First-principles data

We ran r²SCAN on one boron atom captured by a single vacancy in cubic Ir [#225] (B coordinated by 5 Ir) (remark: not checked against measurements) and found that its E$_b$ of interstitial B to the vacancy (no ZPE, E$_b$ > 0 for attraction) is 1.11 eV and its interstitial B–vacancy binding energy including zero-point energy (positive = attractive) is 1.14 eV. When the reaction Hf(NEtMe)4 → Hf(NEtMe)3* + NEtMe* (Hf(NEtMe)4 = tetrakis(ethylmethylamido)hafnium) at a full inhibitor layer of butanal (bound by butanal → C4H7O* + ½ H2; 3.8 per nm²), less one molecule per cell, on clean (0001) surface of ruthenium (1.57 nm² slab cell, gas phase at 10 Pa) is calculated with transition-state theory on rev-vdW-DF2//r2SCAN+rVV10 (remark: not checked against measurements; with estimated vibrations), the log10 k$_{fwd}$ (k$_{fwd}$ in s⁻¹, adsorbed reactant) at 250 °C is -4.4. When the reaction CH3OH* → CH3* + OH* on Si-terminated TaSi2(10-12) is calculated with rev-vdW-DF2 (remark: this method missed its lab check; a structure isn't fully relaxed; a lower path, on which other bonds change too, may exist), the energy barrier for the surface reaction from the adsorbed initial state is 1.10 eV and the E$_{TS}$ − E(gas-phase reactant) is 0.51 eV. We ran r²SCAN on Be,O-codoped wurtzite GaN with 8.33% of the cation sites occupied by Be and 8.33% of the anion sites by O (unstressed, disorder represented by a single Ga$_{44}$Be$_4$N$_{44}$O$_4$ quasirandom cell) (remark: the same calculation in HSE06 missed its lab check) and found that its theoretical E$_g$ (counting any defect levels) is 2.49 eV.